crystal  case  method  remark  ΔSBH for electrons (positive = increase in effective work function) [eV]
interstitial F in a stack of amorphous HfO2 between TiN(001) electrodes with 5.2 more O per nm²  2.5 Å from the electrode's outer plane at interface 1, 8.6×10¹³ per cm²  r2SCAN meta-GGA  one site in one model; includes a wider rearrangement of the stack; only its sign was checked against measurements  0.03